Calculated properties

With HSE03, we obtain for a 2D sheet of BiSb3Se4Te2 (Cm) (1-layer) a calculated band gap of 1.2 eV.

Calculations on the (100) surface of WMo2Ge4Si2 (Fmm2) (9.2 Å film) with MACE-MPA-0 (machine-learned potential) yield a surface energy of 1.4 J/m2.

Calculations on a (010) slab of Al2AsSb (R-3m) (3.8 Å thin film) with BEEF-vdW (remark: doubtful: it includes the strain energy of another functional's geometry) yield a surface energy of 0.4 J/m2.

With TM, we obtain for a (010) slab of tristrontium diarsenide (Immm) (6.0 Å thin film) an electron affinity of 2.5 eV.